Calculated properties

Calculations on Si₅Ge₃ (No. 215) with GGA-PBEsol yield an elastic Debye temperature of 484.1 K.
With PET-MAD-S 1.6+D3(BJ) (machine-learned potential), we obtain for Al₂B₃As₃P₂ (No. 8) a volume of 15.8 Å³ per atom.
With PW91, we obtain for fluorite-type CoSi2 (Fm-3m) a density of states within about 0.4 eV of the Fermi level of 0.353 states/eV per atom.
With PET-OMat-S+D3(BJ) (machine-learned potential), we obtain for MnBiSbTe₄ (No. 160) an elastic constant C44 of 22.51 GPa and a Poisson's ratio (Hill average) of 0.286.
With optB88-vdW, we obtain for Al substituting for Si (site 2 of 4) in GeSi2C2Sn (P3m1) (1 in 12) (remark: doubtful: it includes the strain energy of another functional's geometry) a substitution energy of -0.19 eV.
With GGA-PBEsol, we obtain for the (010) WMo₄ surface (No. 69) (6.7 Å thick) a density of states within about 0.2 eV of the Fermi level of 0.910 states/eV per atom.
With PET-MAD-S 1.6 (machine-learned potential), we obtain for InAl₄P₂As₃ (No. 160) a shear modulus (Hill average) of 38.50 GPa, a Young's modulus (Hill average) of 97.37 GPa, an elastic constant C11 of 126.7 GPa, an elastic constant C12 of 43.46 GPa, an elastic constant C13 of 34.71 GPa and an elastic constant C33 of 141.4 GPa.
Calculations on In₂ScGa₃N₆ (No. 8) with GGA-PBEsol yield a volume of 13.1 Å³ per atom.